formula; case; method; remark; result
amorphous Si3N4 with 4.3 NH2 and 4.3 NH per nm², carrying the product of N-H* + MoCl5 → N-MoCl4* + HCl; H2 adsorbed, 1.16 nm² cell, gas at 10 Pa; transition-state theory on r2SCAN+rVV10; "not checked against measurements; one patch of a glass that a learned potential made; the precursor's own reaction is doubtful; the slab has a lower form"; log10 of the equilibrium fractional coverage by the intact molecule, ignoring reactions (250 °C) -7.5
the reaction RuF* + H* → Ru* + HF* on Ru(0001); -; RPBE//rev-vdW-DF2; this method puts whole depositions too far uphill; reaction energy (each species adsorbed separately) 1.49 eV
a free-standing (210) film of 16 cation layers cut from rock salt (Fm-3m) MgO; 2×1 cell, with 2 HF taken up on each face per 39 Å² cell; r2SCAN+rVV10; not checked against measurements; "spacing between cation layers 7 and 8 (counted from the surface, mean of both faces) 0.931 Å; spacing between cation layers 8 and 9 (counted from the surface, mean of both faces) 0.941 Å"
polar orthorhombic (Pca21) Hf0.5Zr0.5O2 with Er on 6.25% of the cation sites and compensating vacancies on 1.56% of the O sites; fully relaxed, single Hf15Zr15Er2O63 SQS; DFT (r2SCAN); not checked against measurements; "lattice constant a 5.277 Å; lattice constant b 5.065 Å; lattice constant c 5.105 Å"
extra La atom in amorphous SiOₓ with x = 1.5; most stable site in each amorphous cell, cell-averaged; r2SCAN+rVV10 on r2SCAN geometries; "not checked against measurements; the glass is a bond-switching model"; "transition level above valence band (+3/+1) 0.29 eV; transition level above valence band (+1/0) 2.25 eV"
elementary step CN* → C* + N* on NiSi(111) (Ni/Si-terminated); -; rev-vdW-DF2; "not checked against measurements; the surface itself rearranges"; reaction energy (each species adsorbed separately) -0.16 eV
N on O's site in amorphous Ga2O3; at an O site originally bonded to Ga at 1.83 Å, Ga at 1.90 Å, Ga at 1.93 Å; hybrid DFT (HSE06); "a learned potential made the glass; not checked against measurements, and a related check on crystals missed; a single hole may be bound too weakly; one site in one model"; effective correlation energy U 0.33 eV
amorphous Ir80Al20 (a-Ir80Al20); prepared by melt quenching, static atoms; LDA + Kubo-Greenwood on PBEsol geometries; "the same calculation in r2SCAN missed its lab check on glasses; a learned potential made the glass"; residual resistivity 117 μΩ cm
hydroxylated α-Al2O3(0001) (15.3 bridging OH/nm²); band of the umbrella of CH3 bonded to O (3 modes per cell) at the reacting site after the step O-H* + Hf(OMe)4 → O-Hf(OMe)3* + MeOH, A_cell = 1.4 nm²; rev-vdW-DF2; "such values missed their lab check in r2SCAN+rVV10; the product may have lower forms"; harmonic wavenumber (intensity-weighted mean) 1416 cm-1
Mg segregant at the O-terminated Mo(110)/SiO2(0001) coincidence interface (SiO2 as α-quartz); area per solute 1.19 nm², supercell with 17:6 surface cells, rotation angle 4.7°, in-plane strains in SiO2 of -0.9% and -4.3%; DFT-PBEsol; "the same calculation in r2SCAN missed its lab check; an idealized interface, with no sites tried inside the SiO2; the partner has distorted; the conductor would break within itself first; the fracture surfaces are metastable; the bare oxygen-rich face may have a lower form"; Rice-Wang change in the work of separation per solute atom (negative if embrittling) (solute on the Mo fracture surface) -0.90 eV
the reaction MoCp2* + O* → Mo(cyclo[CCHCHCHCH])(Cp)* + OH* on Mo(110); -; rev-vdW-DF2; this method missed its lab check; activation barrier from the separately adsorbed reactants 1.49 eV
4H-carborundum; arsenic atom occupying a carbon lattice site (AsC), 4H polytype, C(h) site, q = +1, no phonon-carrier scattering, defect concentration 1×10²⁰ cm⁻³, directionally averaged; PBEsol (partly with r2SCAN force constants) + T-matrix and Boltzmann transport; "the same calculation in r2SCAN missed its lab check on dopants that give free carriers; the defect's scattering is probably a little low"; lattice thermal conductivity at 300 K (with only the defect's force-constant change) 313 W/(m K)